According to DFT (r2SCAN), tetragonal Ga2Th (space group I4_1/amd) has a calculated band gap of 0.00 eV. Measurements on it find a band gap of 0 eV (Cc type, tetragonal, a metal, no gap).